Computed values

- manganese cobalt germanide Mn₆Co₅Ge (Imm2, No. 44): r2SCAN meta-GGA formation enthalpy -0.20 eV atom⁻¹